Simulation summary

At the DFT-r2SCAN level, YCuIn [P6̄2m, #189] shows a (1/ρ)(dρ/dT) at 300 K of 0.35 % per K, a specific electrical resistance at 77 K of 4.7 μΩ cm, a resistivity of a 8 nm nanowire along the most favorable of the three axes at 300 K of 16 μΩ cm, a current-weighted electron mean free path at 300 K of 8.4 nm, a Drude relaxation time at 300 K of 14 fs and an electronic thermal conductivity LσT at 300 K (Wiedemann–Franz) of 30 W/m-K.

According to DFT-r2SCAN, Ti₂Ge₃Si [C222₁, #20] has an electrical resistivity at 300 K of 14.0 μΩ cm.

According to DFT-r2SCAN, antiperovskite Fe₃PtN has a Raman efficiency dS/dΩ of the most intense line of 0 ×10⁻⁹ per cm per sr and a Raman scattering efficiency dS/dΩ summed over all modes of 0 ×10⁻⁹ per cm per sr.

According to DFT-r2SCAN, ThAu2Al2 [P4/nmm] has a density of states at the Fermi level with spin-orbit coupling of 0.39 per eV per atom.

At the HSE06 with spin–orbit coupling level, Y₂S₃ [Pnma, #62] shows a S_a (undoped, 900 K) of -290 μV K⁻¹, a thermoelectric power of the undoped crystal parallel to the b axis at 900 K of -601 μV K⁻¹ and a thermopower S (undoped, c direction, 900 K) of -266 μV K⁻¹.

According to r2SCAN with spin–orbit coupling, electron carriers in MgB₉N [R3̄m, #166] has a S at carrier concentration 1e+18 cm⁻³ and T = 600 K of -584 μV K⁻¹, a S at carrier concentration 1e+19 cm⁻³ and T = 600 K of -387 μV K⁻¹, a S at carrier concentration 1e+20 cm⁻³ and T = 600 K of -201 μV K⁻¹ and a S at carrier concentration 1e+21 cm⁻³ and T = 600 K of -78 μV K⁻¹.

According to DFT-r2SCAN, RbCu₂TaSe₄ [Ama2, #40] (remark: signs depend on the cell's orientation) has a SHG tensor component d31 of 10.4 pm/V, a SHG tensor component d32 of -8.67 pm/V and a SHG tensor component d33 of -2.83 pm/V.

At the DFT-r2SCAN level, BaBe2(BO3)2 [Fddd] shows a constant-volume specific heat capacity at 298 K of 0.576 J/g·K.

At the r2SCAN with spin–orbit coupling level, valence-band holes in Sr₂Zn₂As₃ [C2/m, #12] (remark: The undoped crystal's own electrons and holes change the coefficient by 10 μV/K or more up to 10¹⁹ per cm³ at 600 K and up to 10¹⁹ at 900 K, and the second set's often at heavier doping and lower temperature too. Those values hang on the gap, and on giving electrons and holes the same relaxation time. r2SCAN usually makes a gap too narrow. HSE06 gives these bands a gap of 0.65 eV) shows a peak thermoelectric power factor per relaxation time at 300 K of 7.9 ×10¹⁰ W/(m K² s), a peak thermoelectric power factor per relaxation time at 600 K of 14 ×10¹⁰ W/(m K² s) and a peak thermoelectric power factor per relaxation time at 900 K of 19 ×10¹⁰ W/(m K² s).

According to DFT-r2SCAN, BaGeN2 [Cmce] (at 300 K) has a lattice thermal conductivity κ_L of an individual 100 nm crystallite along the a axis of 3.4 W/m-K, a grain-interior phonon thermal conductivity parallel to b at 100 nm grain size of 1.4 W/m-K and a lattice contribution to the thermal conductivity along c within one grain of size 100 nm of 3.2 W/m-K.

At the DFT-r2SCAN level, Zn₄V₂O₉ [P2₁, #4] shows a max. longitudinal piezo coefficient e of 0.57 C/m2, a maximum longitudinal piezoelectric strain coefficient of 6.9 pC/N, a maximum shear piezoelectric response d_shear of 12.8 pC/N, a hydrostatic charge coefficient d_h (absolute value) of 3.2 pC/N, a max. longitudinal piezo voltage constant g of 53.7 mV m/N and a largest electromechanical coupling k_t² of 1.7 %.

At the r2SCAN+rVV10 level, K₂PtBr₄ [P4/mmm, #123] shows an average on-site IFC (K) of 28 N/m, an average on-site IFC (Pt) of 221 N/m and an average on-site IFC (Br) of 80 N/m.